Calculated properties

| formula | symmetry | theory | electron effective mass m* [m₀] |
|---|---|---|---|
| tetragonal Li3TaSe4 | I-42m | DFT (PBEsol) | 1.21 |